First-principles data

CuNi₂Co [P4/mmm], at the lattice parameters of CoPt₂Cu by r²SCAN -> mean nearest-neighbor separation 2.607 Å, average of the 12 shortest interatomic distances from the Ni site 2.668 Å